Calculated properties

[r2SCAN] PbMgO3 in R3c (remark: without LO-TO splitting): top zone-centre optical mode = 585 1/cm
[r²SCAN+rVV10] orthorhombic In2OY5 in #62: atomic volume = 25 Å³ per atom